compound  case  theory  remark  result
the reaction Ru(C6H6)(tmm)* → Ru(tmm)* + C6H6* on Ru(0001) precovered with 3.1 tmm per nm²  1.59 nm² cell, tmm: trimethylenemethane  optB88-vdW//rev-vdW-DF2  the same calculation in rev-vdW-DF2 missed its lab check on clean surfaces' barriers; no saddle, and the path may rise further  energy barrier of the proposed pathway from the adsorbed reactant 4.78 eV; maximum energy along the proposed reaction path, relative to the gas-phase reactant 4.06 eV
CF<sub>2</sub>C(O)CC(CF)O* → CC(O)CC(CF<sub>2</sub>)O* + F*, Al/Cu-terminated η2-CuAl(001), axes b < c < a  -  r2SCAN+rVV10//rev-vdW-DF2  the same calculation in rev-vdW-DF2 missed its lab check; no saddle, as the path falls straight to the products; the top lies below the separated reactants or products  energy barrier of the proposed pathway from the adsorbed reactant -0.05 eV